pristine W(100), one impact of a neutral 25 eV He atom, normally incident, aimed 0.53 Å from a top-layer W atom and 1.73 Å from one 1.5 Å deep, substrate temperature 0 K, depths relative to the highest substrate atom, negative above it | r2SCAN molecular dynamics (remark: one trajectory, not a mean) | gain in potential energy (at 13.1 fs): 1.69 eV | gain in potential energy (at 17.1 fs): 0.83 eV | gain in potential energy (at 20.9 fs): 0.32 eV | gain in potential energy (at 24.8 fs): 0.33 eV | gain in potential energy (at 28.6 fs): 0.34 eV | gain in potential energy (at 69.1 fs): 0.82 eV
chlorine-modified silicon (100) (starting surface: clean, p(2×2) asymmetric dimers, amount added: 1.7 atoms/nm²), recoil ejection of Cl from the surface, outward normal impulse on an outermost chlorine atom bound to 1 surface silicon atom, recoil energy 5.063 eV, one trajectory in a 1.18 nm² simulation cell at 0 K | r2SCAN molecular dynamics | gain in potential energy (at 10.15 fs): 0.91 eV | gain in potential energy (at 22.47 fs): 2.08 eV | gain in potential energy (at 37.7 fs): 3.07 eV | gain in potential energy (at 57.33 fs): 3.79 eV | gain in potential energy (at 80.94 fs): 4.04 eV
pristine Pt(111), one impact of a neutral 6.8 eV Xe atom, incident axis tilted 30° from the surface normal, two top-layer Pt atoms 0.83 and 1.94 Å off axis, slab T = 0 K, depth from the top host atom (+ below, − above) | r2SCAN molecular dynamics (remark: one trajectory, not a mean) | gain in potential energy (at 1.3 fs): -0.07 eV | gain in potential energy (at 24 fs): -0.11 eV | gain in potential energy (at 44.4 fs): -0.06 eV | gain in potential energy (at 65.1 fs): 0.34 eV | gain in potential energy (at 87.2 fs): 2.22 eV | gain in potential energy (at 103.4 fs): 4.03 eV
(0001) facet of a graphite crystal, one impact of a neutral 14 eV Ar atom, incident axis tilted 60° from the surface normal, two top-layer C atoms 1.62 and 0.99 Å off axis, slab T = 0 K, depth from the top host atom (+ below, − above) | r2SCAN molecular dynamics (remark: one trajectory, not a mean) | gain in potential energy (at 51.2 fs): 2.78 eV | gain in potential energy (at 70.5 fs): 2.72 eV | gain in potential energy (at 89.8 fs): 2.48 eV | gain in potential energy (at 109 fs): 2.39 eV | gain in potential energy (at 128.2 fs): 2.61 eV | gain in potential energy (at 170.3 fs): 1.66 eV